DFT results

Tl3HoAs2O6 in P-3m1; DFT (r2SCAN) (remark: 4f levels left out); energy above hull: 14 meV/atom; density: 7.73 g/cm³; formation energy with spin-orbit coupling: -1.674 eV/atom